Hf2Te5 (space group R-3m, rhombohedral) by r2SCAN+rVV10 -> enthalpy of formation -0.63 eV/atom
Ba2HfNbTe6 (space group P3) by r2SCAN -> mass per unit volume 6.29 g/cm^3, E_hull (compound itself excluded from the hull) 47 meV per atom, cohesive energy 4.31 eV/atom, Fermi-level density of states 0.28 per eV per atom
AlRhS3 (space group P21/m) by r2SCAN+rVV10 -> total magnetic moment per atom 0.00 Bohr magnetons per atom
CrTiN2 (space group R-3m), double counting: fixed, bands: r2scan, kelvin: 600 by r2SCAN+DMFT at 600 K with a fixed double counting, paramagnetic -> paramagnetic DMFT band gap 0.0 eV, largest PM-state long-lived site magnetic moment along one axis calculated with DMFT 1.76 Bohr magnetons, highest DMFT-calculated instantaneous local moment along the quantization axis 2.35 Bohr magnetons
CrNb9O6 (space group P4mm, tetragonal) by r2SCAN -> largest atom-resolved magnetic moment 3.18 Bohr magnetons, μ_0M_s 0.00 T, absolute spin polarisation at the Fermi level 0.00 %, magnetic energy difference ΔE = E_other − EFM (lowest-energy other order) -11.2 meV per magnetic atom
HfI2Br (space group C2/m), gap: HSE06, wavelength: 589, thickness: 500 by an independent-particle absorption spectrum (r2SCAN, shifted to HSE06's gap) -> calculated absorption onset relative to the band gap 0.26 eV, real part of the complex refractive index at 589 nm 2.17, optical anisotropy Δn (589 nm) 0.145
La2SiOSe4 (space group P2_1, monoclinic), NM calculation by r2SCAN+rVV10 -> average volume per atom 25.7 Å³ per atom
WMo2N (space group C2/m, monoclinic) by r2SCAN -> enthalpy of formation -0.22 eV/atom